Within r2SCAN, a neutral Bi vacancy in Pd3AuBi2Sb6 in R-3 (48-atom cell) is found to have an average DOS within approximately ±0.4 eV of the Fermi level of 0.401 states/eV per atom.
Within PBEsol, Mg on the Ni site (Mg_Ni) in γ′-trinickel aluminide in Pm-3m, no. 221 (1 out of 24) is found to have an average DOS within approximately ±0.4 eV of the Fermi level of 0.957 states/eV per atom, a spin polarization around the Fermi energy of -15.36 %, a net magnetic moment of the simulation cell (spin only) of 3.145 μ_B and a highest spin magnetic moment among all atomic sites of 0.210 μ_B.